{"formula": "zinc-blende GaP", "sg": "F-43m", "case": "O on P's site next to Te on P's site, charge +1, spin 1/2, about C1 symmetry, nucleus: Ga with 4 P at 2.36 Å, 3.87 Å from the atom with the most spin, the lower in isotropic coupling's size of 2 such", "xc": "PBEsol on HSE06 geometries", "remark": "this charge is never the stable one; the isotropic part lacks core polarization", "⁶⁹Ga isotropic hyperfine coupling [MHz]": 101, "axial hyperfine coupling constant b of ⁶⁹Ga (with A∥ = a + 2b) [MHz]": 4.21}
{"formula": "zinc-blende GaAs", "sg": "F-43m", "case": "N on As's site next to S on As's site, charge 0, spin 1/2, about Cs symmetry, nucleus: Ga with 1 N at 2.08 Å, 2 As at 2.55 Å and 1 S at 2.72 Å, with the most spin", "xc": "HSE06", "remark": "this charge is never the stable one; probably depends on the cell's size; the isotropic part lacks core polarization", "⁶⁹Ga isotropic hyperfine coupling [MHz]": 2560, "axial hyperfine coupling constant b of ⁶⁹Ga (with A∥ = a + 2b) [MHz]": 19.0}
{"formula": "wurtzite GaN", "sg": "P63mc, No. 186", "case": "Sc dopant on a Ga site complexed with a vacancy on the N sublattice (Sc_{Ga}–V_{N}), charge -1, spin 1, about Cs symmetry, nucleus: Ga with 4 N at 1.94 to 1.95 Å, 5.08 Å from the atom with the most spin", "xc": "r²SCAN on HSE06 geometries", "remark": "the ground state is unsure; the isotropic part lacks core polarization; in a test radical the isotropic part was over 25% off the all-electron value", "⁶⁹Ga isotropic hyperfine coupling [MHz]": 44.2, "axial hyperfine coupling constant b of ⁶⁹Ga (with A∥ = a + 2b) [MHz]": 2.61}
{"formula": "beta-Ga2O3", "sg": "C2/m", "case": "C on O's site next to C on O's site, charge +1, spin 1/2, on the O site with 3 Ga at a mean 1.91 Å and the O site with 3 Ga at a mean 1.91 Å, about Ci symmetry, nucleus: Ga with 5 O at 1.94 to 2.11 Å and 1 C at 2.13 Å, 2.13 Å from the atom with the most spin, mean of 2 alike", "xc": "DD-PBE0 on HSE06 geometries", "remark": "the isotropic part lacks core polarization", "⁶⁹Ga isotropic hyperfine coupling [MHz]": 594, "axial hyperfine coupling constant b of ⁶⁹Ga (with A∥ = a + 2b) [MHz]": 25.7}
{"formula": "wurtzite AlN", "case": "Ga dopant on an Al site complexed with a vacancy on the N sublattice (Ga_{Al}–V_{N}), charge +2, spin 1/2, about Cs symmetry, nucleus: Ga with 3 N at 1.89 to 1.90 Å, part of the defect and with the most spin", "xc": "PBEsol on HSE06 geometries", "remark": "the isotropic part lacks core polarization", "⁶⁹Ga isotropic hyperfine coupling [MHz]": 192, "axial hyperfine coupling constant b of ⁶⁹Ga (with A∥ = a + 2b) [MHz]": 39.8}
{"formula": "InGaZnO4", "sg": "P2/m, No. 10", "case": "W dopant on an In site complexed with a vacancy on the Ga sublattice (W_{In}–V_{Ga}), Ga and Zn ordered in rows, charge -1, spin 1/2, on the In site with 6 O at a mean 2.19 Å, about C1 symmetry, nucleus: Ga with 5 O at 1.79 to 2.14 Å, 3.62 Å from the atom with the most spin", "xc": "r²SCAN on HSE06 geometries", "remark": "sensitive to the k-mesh; the isotropic part lacks core polarization; in a test radical the isotropic part was over 25% off the all-electron value", "⁶⁹Ga isotropic hyperfine coupling [MHz]": 29.9, "axial hyperfine coupling constant b of ⁶⁹Ga (with A∥ = a + 2b) [MHz]": 1.70}
{"formula": "rock salt MgO", "case": "Ga dopant on a Mg site complexed with a Ga dopant on a Mg site (Ga_{Mg}–Ga_{Mg}), charge +1, spin 1/2, about C2v symmetry, nucleus: Ga with 6 O at 2.03 to 2.04 Å, part of the defect, 3.07 Å from the atom with the most spin", "xc": "HSE06", "remark": "this charge is never the stable one; the isotropic part lacks core polarization", "⁶⁹Ga isotropic hyperfine coupling [MHz]": 115, "axial hyperfine coupling constant b of ⁶⁹Ga (with A∥ = a + 2b) [MHz]": -0.15}
{"formula": "4H-SiC", "case": "Ga dopant on a Si site complexed with a Ti dopant on a Si site (Ga_{Si}–Ti_{Si}), 4H polytype, charge 0, spin 1/2, on the hexagonal site of Si and the quasi-cubic site of Si, about Cs symmetry, nucleus: Ga with 4 C at 1.98 to 2.05 Å, part of the defect, 2.02 Å from the atom with the most spin", "xc": "PBEsol on HSE06 geometries", "remark": "probably depends on the cell's size; the isotropic part lacks core polarization", "⁶⁹Ga isotropic hyperfine coupling [MHz]": -38.4, "axial hyperfine coupling constant b of ⁶⁹Ga (with A∥ = a + 2b) [MHz]": 14.8}